substitutional W_Hf defect at the (100) 180° domain wall of Pca2_1 HfO2, with the tetragonal pattern reversed and the polar layers in register, charge +2, defect at (0, 0, 0) of the non-polar parent's cell, one defect per 51 Å² of wall, wall moving with oxygen crossing the cation plane / r2SCAN on r2SCAN+rVV10 geometries (remark: not checked against measurements; uncorrected for its images' field, which can attract the wall) / barrier to the wall stepping through the defect in the more favourable direction 0.185 eV / activation energy for the domain wall to step through the defect (harder direction) 0.280 eV / Ea for domain-wall motion past the defect (overall, easy direction) 0.250 eV / ΔE_barrier for the DW to pass the defect, overall, harder direction 0.280 eV
substitutional Mn on the Al site at the 180° domain wall lying in the (11-20) plane of wurtzite AlN, the armchair inversion boundary, charge -1, one defect per 107 Å² of wall, wall moving held flat / r2SCAN+rVV10 (remark: not checked against measurements; uncorrected for its images' field, which can attract the wall) / barrier to the wall stepping through the defect in the more favourable direction 1.942 eV / activation energy for the domain wall to step through the defect (harder direction) 1.942 eV / Ea for domain-wall motion past the defect (overall, easy direction) 2.143 eV / ΔE_barrier for the DW to pass the defect, overall, harder direction 2.143 eV